DFT results

[PBEsol] H-terminated Si(001)-(2×1), band of the Ge-H stretch of GeH bonded to Ge and two Si (2 modes per cell) at the reacting site before the step BH3(g) + H* → BH2* + H2(g) (at a surface Ge atom next to Ge), 2.4 nm² cell (remark: not checked against measurements; rough, from few k-points): in-plane IR intensity per cell (x + y) = 76 km/mol